PET-OMat-S (machine-learned potential) predicts that Mn2Co4GeSb (R-3m) ((0001) in-plane biaxial strain of -3%, no out-of-plane cell relaxation) has an energy relative to the unstrained cell of 32.20 meV/atom and a mean in-plane stress, positive in tension of -14.66 GPa.
PET-OMAD-S (machine-learned potential) gives Ba4PbSn5O15 (P4/mmm) (-2% biaxial strain in the (001) plane) an energy relative to the unstrained cell of 11.62 meV/atom and a mean in-plane stress, positive in tension of -6.965 GPa.
PET-OMat-S (machine-learned potential) gives ZnSnO3 (C2/m) (+4.5% axial strain along [001] at fixed cross-section) an energy relative to the unstrained cell of 13.34 meV/atom and a uniaxial stress, positive in tension of 7.149 GPa.
revPBE+D3(BJ) predicts that a 2D form of GeC (uniaxial strain ε_xx = +1.6%, x ∥ shortest lattice vector) has an energy relative to the unstrained cell of 4.854 meV/atom and a uniaxial stress, positive in tension of 2.153 N/m.
r2SCAN meta-GGA gives Sr2ScNbO6 (I4/m) (+3% axial strain along [100] at fixed cross-section) an energy relative to the unstrained cell of 8.867 meV/atom and a uniaxial stress, positive in tension of 7.432 GPa.
DFT (PBE) predicts that InGaAl2O6 (R3) (-3% biaxial strain in the (10-10) plane) has an energy relative to the unstrained cell of 20.97 meV/atom and a mean in-plane stress, positive in tension of -11.06 GPa.
DFT (PBEsol) predicts that macedonite (PbTiO3) (uniaxial [110] strain of +4.5%) has an energy relative to the unstrained cell of 14.32 meV/atom and a uniaxial stress, positive in tension of 8.557 GPa.
WC gives monoclinic Ba2BiTaO6 ((100) in-plane biaxial strain of -0.5%) an energy relative to the unstrained cell of 0.721 meV/atom and a mean in-plane stress, positive in tension of -1.487 GPa.
DFT-LDA gives Ta3NbO10 (Pm) ((001) in-plane biaxial strain of +1.6%) an energy relative to the unstrained cell of 8.515 meV/atom and a mean in-plane stress, positive in tension of 5.600 GPa.
DFT-LDA gives TiVCo2Si2 (P21/m) ((001) in-plane biaxial strain of -1%) an energy relative to the unstrained cell of 2.957 meV/atom and a mean in-plane stress, positive in tension of -3.877 GPa.
r2SCAN meta-GGA predicts that Sn2Si7C (P1) ((001) in-plane biaxial strain of +1.2%) has an energy relative to the unstrained cell of 3.126 meV/atom and a mean in-plane stress, positive in tension of 2.096 GPa.
optB86b-vdW predicts that WMoS2Se2 (P-6m2) ((0001) in-plane biaxial strain of +1.2%) has an energy relative to the unstrained cell of 4.125 meV/atom and a mean in-plane stress, positive in tension of 2.897 GPa.
DFT (PBEsol) gives Pb2TiSnO6 (Fm-3m) (-1% uniaxial strain along [110]) an energy relative to the unstrained cell of 0.557 meV/atom and a uniaxial stress, positive in tension of -1.597 GPa.
PET-MAD-S 1.6 (machine-learned potential) gives Ag2Tl2AsCl (Pmn21) (+1% uniaxial strain along [001]) an energy relative to the unstrained cell of 0.189 meV/atom and a uniaxial stress, positive in tension of 0.236 GPa.
MACE-MPA-0 (machine-learned potential) predicts that HfO2 (Pca21) (uniaxial [100] strain of -0.5%) has an energy relative to the unstrained cell of 0.274 meV/atom and a uniaxial stress, positive in tension of -1.579 GPa.
DFT (PBEsol) gives CdHg2Te3 (Imm2) ((001) in-plane biaxial strain of -2.4%) an energy relative to the unstrained cell of 5.112 meV/atom and a mean in-plane stress, positive in tension of -0.988 GPa.
rev-vdW-DF2 gives Co4GeSi3 (R3) (applied [0001]–[11-20] shear of +1.2%) an energy relative to the unstrained cell of 0.497 meV/atom and a shear stress of 1.184 GPa.
DFT (PBE) gives Hg3Zn2Se2Te3 (R3m) (uniaxial [11-20] strain of -2.4%) an energy relative to the unstrained cell of 2.182 meV/atom and a uniaxial stress, positive in tension of -0.964 GPa.
PET-OMat-S (machine-learned potential) predicts that Ge2Bi2Te5 (Cm) ((001) in-plane biaxial strain of -0.8%) has an energy relative to the unstrained cell of 1.005 meV/atom and a mean in-plane stress, positive in tension of -0.600 GPa.
revPBE predicts that Ni2AgSn (Fm-3m) ((111) in-plane biaxial strain of +0.8%) (remark: doubtful: it includes the strain energy of another functional's geometry) has an energy relative to the unstrained cell of -1.166 meV/atom.
PET-OMat-S (machine-learned potential) gives CdZnS2 (R3m) ((10-10) in-plane biaxial strain of -1.5%) an energy relative to the unstrained cell of 3.384 meV/atom and a mean in-plane stress, positive in tension of -1.555 GPa.
PET-OMat-S (machine-learned potential) predicts that GeSi6C (Pm) ((010) in-plane biaxial strain of +3%) has an energy relative to the unstrained cell of 20.71 meV/atom and a mean in-plane stress, positive in tension of 5.914 GPa.
r2SCAN meta-GGA predicts that GaAl3N4 (P-43m) (+1% biaxial strain in the (001) plane) has an energy relative to the unstrained cell of 1.599 meV/atom and a mean in-plane stress, positive in tension of 2.791 GPa.
PET-OMat-S (machine-learned potential) predicts that CdZnO2 (P3m1) ((0001) in-plane biaxial strain of +2.25%, no out-of-plane cell relaxation) has an energy relative to the unstrained cell of 9.505 meV/atom and a mean in-plane stress, positive in tension of 4.445 GPa.
DFT (PBEsol) predicts that wurtzite BeTe (uniaxial [11-20] strain of -0.75%) has an energy relative to the unstrained cell of 0.433 meV/atom and a uniaxial stress, positive in tension of -0.816 GPa.
MEAM (force field) gives Mn2Fe3Ni7 (Fmmm) ((001) in-plane biaxial strain of +1%) an energy relative to the unstrained cell of 2.287 meV/atom and a mean in-plane stress, positive in tension of 3.173 GPa.
HSE06 hybrid DFT predicts that Ca3ZnF8 (Cmmm) ((100) in-plane biaxial strain of -3.6%) (remark: doubtful: it includes the strain energy of another functional's geometry) has an energy relative to the unstrained cell of 34.20 meV/atom.
DFT (PBEsol) gives Pb3Se2Te (P-3m1) ((0001) in-plane biaxial strain of -1.5%) an energy relative to the unstrained cell of 3.072 meV/atom and a mean in-plane stress, positive in tension of -1.081 GPa.
DFT-LDA gives In2GaAlAs4 (R3m) (uniaxial [0001] strain of -2.25%) an energy relative to the unstrained cell of 4.441 meV/atom and a uniaxial stress, positive in tension of -2.488 GPa.
PET-MAD-S 1.6 (machine-learned potential) predicts that NaCuS (P4/nmm) ((001) in-plane biaxial strain of +1%) has an energy relative to the unstrained cell of 1.054 meV/atom and a mean in-plane stress, positive in tension of 0.983 GPa.
PBE+D3(BJ) gives orthorhombic MgSiN2 (Pna21) (-1.2% biaxial strain in the (010) plane) an energy relative to the unstrained cell of 2.718 meV/atom and a mean in-plane stress, positive in tension of -3.229 GPa.
SevenNet-l3i5 (machine-learned potential) gives Pt6CoNiSi8 (Cm) ((001) in-plane biaxial strain of +2%) an energy relative to the unstrained cell of 7.012 meV/atom and a mean in-plane stress, positive in tension of 3.817 GPa.